TaW$_3$Mo$_4$ [Pmmm, orthorhombic], vanadium substitutional on molybdenum (next to 8 W), 1/16 substitution | r²SCAN+SOC | DOS near E$_F$ (about ±0.4 eV): 0.435 states/eV per atom
YPdAl [Pnma], neutral Al interstitial, 24-atom cell | HSEsol | DOS near E$_F$ (about ±0.4 eV): 0.419 states/eV per atom
Mg$_5$Ag$_2$Zn [Pbam, orthorhombic] | HSE12s | DOS near E$_F$ (about ±0.4 eV): 0.258 states/eV per atom
PdAu$_6$Sn [P$\bar{6}$m2, hexagonal], Sb$_{Sn}$, 1/6 substitution | r2SCAN | DOS near E$_F$ (about ±0.4 eV): 0.310 states/eV per atom
Mg$_2$TiSn [P4/mmm, tetragonal], Pb$_{Mg}$, 1/16 substitution | r²SCAN+rVV10 | DOS near E$_F$ (about ±0.4 eV): 0.616 states/eV per atom
TiCuAl2 [Cm], Hf substituting for Ti, 1 in 9 | HSE06 | DOS near E$_F$ (about ±0.4 eV): 0.489 states/eV per atom
Mg$_2$ZrRh [C2/m, monoclinic], Vac$_{Rh}^{0}$, 32-atom simulation cell | r2SCAN | DOS near E$_F$ (about ±0.4 eV): 0.559 states/eV per atom
ZrTiCu$_2$Si$_4$ [P4mm, tetragonal], Si$_{Cu}^{0}$, 32-atom simulation cell | LDA | DOS near E$_F$ (about ±0.4 eV): 0.262 states/eV per atom
Sr$_8$ZnBi$_5$ [I$\bar{4}$, tetragonal] | PBEsol | DOS near E$_F$ (about ±0.4 eV): 0.410 states/eV per atom
Mg$_3$Rh$_3$In [R$\bar{3}$m, rhombohedral], Co$_{Rh}$, 16.7% Co-doped | r2SCAN | DOS near E$_F$ (about ±0.4 eV): 0.438 states/eV per atom
luzonite (Cu$_3$AsS$_4$) | r²SCAN+D4 | DOS near E$_F$ (about ±0.4 eV): 0.165 states/eV per atom
Nb$_4$IrPd$_3$Si$_4$ [Pm, monoclinic], Vac$_{Si}^{0}$ (site 4 of 4), 24-atom simulation cell | LDA | DOS near E$_F$ (about ±0.4 eV): 0.564 states/eV per atom
Ca$_3$LaNi$_8$ [R3m, rhombohedral], Vac$_{Ca}^{0}$ (next to 4 Ca and 12 Ni), 36-atom simulation cell | HISS | DOS near E$_F$ (about ±0.4 eV): 0.353 states/eV per atom
K$_3$Ag$_2$F$_7$ [Ccce, orthorhombic], Vac$_{F}^{0}$ (site 2 of 3), 24-atom simulation cell | r2SCAN (remark: doubtful) | DOS near E$_F$ (about ±0.4 eV): 0.261 states/eV per atom
V2ReMoS8 [Pmm2], neutral O interstitial, 24-atom cell | mBEEF | DOS near E$_F$ (about ±0.4 eV): 0.306 states/eV per atom
V$_4$InC$_2$Sb [P$\bar{6}$m2, hexagonal] | r²SCAN-L | DOS near E$_F$ (about ±0.4 eV): 0.783 states/eV per atom
Ba$_2$CuO$_3$ [Immm, orthorhombic], As$_{Cu}$, 1/5 substitution | HSE06 | DOS near E$_F$ (about ±0.4 eV): 0.094 states/eV per atom
zirconium [Fm$\bar{3}$m, cubic] | LDA | DOS near E$_F$ (about ±0.4 eV): 1.522 states/eV per atom
Ca4La4Ag16Si15Ge [I4mm] | optPBE-vdW | DOS near E$_F$ (about ±0.4 eV): 0.288 states/eV per atom
B2 CoAl [Pm-3m] | HSE12 | DOS near E$_F$ (about ±0.4 eV): 0.203 states/eV per atom
Ni$_2$CuAl$_2$ [R3m, rhombohedral], Ni$_{Cu}^{0}$, 35-atom simulation cell | LDA | DOS near E$_F$ (about ±0.4 eV): 0.579 states/eV per atom
Nd$_2$CuZn$_4$Ga$_3$ [P$\bar{4}$m2, tetragonal] | r2SCAN | DOS near E$_F$ (about ±0.4 eV): 0.836 states/eV per atom | DOS spin polarization near E$_F$: 51.59 % | maximum local spin moment: 2.857 μB
Mo$_2$AsP [P$\bar{6}$m2, hexagonal], Vac$_{P}^{0}$, 36-atom simulation cell | LDA | DOS near E$_F$ (about ±0.4 eV): 0.561 states/eV per atom
RuPtGa$_2$ [P4/mmm, tetragonal] | LDA | DOS near E$_F$ (about ±0.4 eV): 0.318 states/eV per atom
palladium [Cmcm, orthorhombic] | PBEsol | DOS near E$_F$ (about ±0.4 eV): 1.805 states/eV per atom
Fe3PtPdNi3 [P4mm], Ag substituting for Pd, 1 in 4 | HSE06 | DOS near E$_F$ (about ±0.4 eV): 0.373 states/eV per atom | DOS spin polarization near E$_F$: -56.17 % | net spin magnetization integrated over the cell: 50.43 μB | maximum local spin moment: 3.478 μB
Ag$_2$Sn$_2$SiGeSe$_8$ [C2, monoclinic] | HSE06 | DOS near E$_F$ (about ±0.4 eV): 0.354 states/eV per atom
MnFe$_{14}$Zn [Cmmm, orthorhombic], Vac$_{Fe}^{0}$ (site 1 of 6), 32-atom simulation cell | PBEsol | DOS near E$_F$ (about ±0.4 eV): 1.067 states/eV per atom | DOS spin polarization near E$_F$: 22.20 % | net spin magnetization integrated over the cell: 60.06 μB | maximum local spin moment: 2.372 μB
TiTaRuCo5 [Pmm2], neutral Co vacancy (site 5 of 5), 32-atom cell | r²SCAN+rVV10 | DOS near E$_F$ (about ±0.4 eV): 0.748 states/eV per atom | DOS spin polarization near E$_F$: -70.07 % | net spin magnetization integrated over the cell: 20.17 μB | maximum local spin moment: 1.627 μB
SrCo$_2$C$_2$ [I4/mmm, tetragonal], Ni$_{Co}$, 1/10 substitution | AM05 | DOS near E$_F$ (about ±0.4 eV): 0.329 states/eV per atom
ZrCu$_3$ [C2/m, monoclinic] | PBEsol | DOS near E$_F$ (about ±0.4 eV): 0.873 states/eV per atom
TaWS$_3$Te [P1, triclinic], W$_{S}^{0}$ (site 5 of 6), 24-atom simulation cell | HISS | DOS near E$_F$ (about ±0.4 eV): 0.228 states/eV per atom